RuCuBi2O6 [R3] (at 6 GPa) was studied in PBEsol (remark: not the ground state), where its lowest optical phonon at the zone centre (negative if imaginary) equals 88.41 cm⁻¹.